Formula & Symmetry & Functional & Result \\
\hline
Zn₂Si₂As₃Sb & C2 & GW (G₀W₀@HSE06) & calculated largest spacing between adjacent energy levels near the Fermi level 1.352 eV; calculated gap between the highest occupied and lowest unoccupied levels 1.352 eV \\
Mg₃ZrPt₂ & Pmc2₁ & PBEsol & formation energy from the elements -0.69 eV/atom \\